Calculations on AlH(CH3)2 adsorbed on Al/Rh-terminated RhAl(110) with rev-vdW-DF2 (remark: a bond is so stretched that an adsorbate may be little more than its pieces) yield a nearest-neighbour Al_ads–Rh_surf distance of 2.62 Å, a d$_{min}$(Al_ads-Al_surf) of 3.01 Å, a nearest-neighbour H_ads–Rh_surf distance of 1.64 Å and a r(Al–C) within the adsorbate of 1.99 Å.